DFT (PBEsol) run on ThAgPb (P6₃mc, hexagonal) finished: density = 12.03 g cm⁻³, D(EF) = 0.48 per eV per atom